transition-state theory on rev-vdW-DF2//r²SCAN+rVV10 (no better than guessing on published processes) gives the initial uptake of MoOF4 with no inhibitor on pristine Mo(110) compared to a-Ta2O5 with a surface OH density of 4.7 per nm² (precursor pressure of 10 Pa) (remark: this method missed its lab check on sticking probabilities; first steps on ideal surfaces, not a film's selectivity; one patch of a glass that a learned potential made; the slab has a lower form; this approach missed its lab check on selectivity; uptake on Mo(110) may be too high) a log10 of the uptake rate on Mo(110) over that on Ta2O5 (250 °C) of 0.0, a log10 of the uptake rate on Mo(110) over that on Ta2O5 (400 °C) of 0.0 and a log10 of the uptake rate on Mo(110) over that on Ta2O5 (550 °C) of 0.2.